Calculated properties

[r²SCAN+rVV10] α-cristobalite SiO2(101) surface with 4.9 single silanol groups per nm², band of the Si-O stretch of OH bonded to Si (mixed with the bend of OH bonded to Si; motion of the slab's own bonds; 6 modes per cell) at the reacting site before the step O-H* + HfCp2Me2 → O-Hf(C5H5)2Me* + CH4, cell area 1.6 nm²: average length of the stretching bonds = 1.630 Å, Cartesian IFC between the bonded atoms in the bond direction = 26.3 eV/Å², weight of the assigned motion in the band = 55 %